{"formula": "γ′-GaSe", "xc": "DD-RSH-CAM with spin-orbit coupling", "theoretical minimum direct energy gap less the fundamental gap with the dielectric-dependent range-separated hybrid DD-RSH-CAM [eV]": 0.00}
{"formula": "BeAl2O4", "sg": "R32, no. 155", "xc": "DD-RSH-CAM", "theoretical minimum direct energy gap less the fundamental gap with the dielectric-dependent range-separated hybrid DD-RSH-CAM [eV]": 0.14}
{"formula": "Na2Si2O5", "sg": "Ccc2, no. 37", "xc": "DD-RSH-CAM", "theoretical minimum direct energy gap less the fundamental gap with the dielectric-dependent range-separated hybrid DD-RSH-CAM [eV]": 0.12}
{"formula": "SbPI6", "sg": "R3, no. 146", "xc": "DD-RSH-CAM with spin-orbit coupling", "theoretical minimum direct energy gap less the fundamental gap with the dielectric-dependent range-separated hybrid DD-RSH-CAM [eV]": 0.18}
{"formula": "chalcopyrite AgGaS2", "xc": "DD-RSH-CAM with spin-orbit coupling", "theoretical minimum direct energy gap less the fundamental gap with the dielectric-dependent range-separated hybrid DD-RSH-CAM [eV]": 0.00}
{"formula": "Na2Ca3AuSb3", "sg": "Amm2, no. 38", "xc": "DD-RSH-CAM with spin-orbit coupling", "theoretical minimum direct energy gap less the fundamental gap with the dielectric-dependent range-separated hybrid DD-RSH-CAM [eV]": 0.00}
{"formula": "LiCaAlF6", "sg": "P-31c", "xc": "DD-RSH-CAM", "theoretical minimum direct energy gap less the fundamental gap with the dielectric-dependent range-separated hybrid DD-RSH-CAM [eV]": 0.06}
{"formula": "CsBaSb", "sg": "Pnma, no. 62", "xc": "DD-RSH-CAM with spin-orbit coupling", "theoretical minimum direct energy gap less the fundamental gap with the dielectric-dependent range-separated hybrid DD-RSH-CAM [eV]": 0.00}
{"formula": "RbIBr2", "sg": "Pnma, no. 62", "xc": "DD-RSH-CAM with spin-orbit coupling", "theoretical minimum direct energy gap less the fundamental gap with the dielectric-dependent range-separated hybrid DD-RSH-CAM [eV]": 0.00}
{"formula": "Sn3S2Br2", "sg": "C2/m", "xc": "DD-RSH-CAM with spin-orbit coupling", "theoretical minimum direct energy gap less the fundamental gap with the dielectric-dependent range-separated hybrid DD-RSH-CAM [eV]": 0.31}
{"formula": "Na3BP2", "sg": "C2/m, no. 12", "xc": "DD-RSH-CAM", "theoretical minimum direct energy gap less the fundamental gap with the dielectric-dependent range-separated hybrid DD-RSH-CAM [eV]": 0.30}
{"formula": "SrCd2As2", "sg": "P-3m1, no. 164", "xc": "DD-RSH-CAM with spin-orbit coupling", "theoretical minimum direct energy gap less the fundamental gap with the dielectric-dependent range-separated hybrid DD-RSH-CAM [eV]": 0.00}
{"formula": "Cs2LiAlAs2", "sg": "Ibam, no. 72", "xc": "DD-RSH-CAM with spin-orbit coupling", "theoretical minimum direct energy gap less the fundamental gap with the dielectric-dependent range-separated hybrid DD-RSH-CAM [eV]": 0.05}
{"formula": "Cs2NaBiCl6", "sg": "Fm-3m", "xc": "DD-RSH-CAM with spin-orbit coupling", "theoretical minimum direct energy gap less the fundamental gap with the dielectric-dependent range-separated hybrid DD-RSH-CAM [eV]": 0.34}
{"formula": "TlInBr2", "sg": "Pmmn, no. 59", "xc": "DD-RSH-CAM with spin-orbit coupling", "theoretical minimum direct energy gap less the fundamental gap with the dielectric-dependent range-separated hybrid DD-RSH-CAM [eV]": 0.00}
{"formula": "GeBrF", "sg": "P21/c", "xc": "DD-RSH-CAM with spin-orbit coupling", "theoretical minimum direct energy gap less the fundamental gap with the dielectric-dependent range-separated hybrid DD-RSH-CAM [eV]": 0.00}